crystal  symmetry  functional  result
CdHfF$_6$  R$\bar{3}$, no. 148  r²SCAN+U  density 4.89 g/cm³; energy above competing phases 22 meV/atom
MoAs$_3$  P2$_1$/m, no. 11  DFT (r2SCAN)  density 6.82 g/cm³; energy above competing phases 152 meV/atom; cohesive energy 3.61 eV/atom; states at Fermi level 0.51 per eV per atom